Al₅N₂PAs₂ [R3m], R3m order with 40% unlike pairs; MACE-MPA-0 (machine-learned potential); configurational energy relative to the ordered R3m structure containing 20% unlike pairs: -10.80 meV/atom